compound	space group	functional	remark	result
Ba2MgSi	Amm2	DFT-PBEsol	without LO-TO splitting	highest zone-center phonon frequency 275 cm-1
Sc3PtO	Pm-3m	vdW-DF3-opt2	-	bulk modulus 137 GPa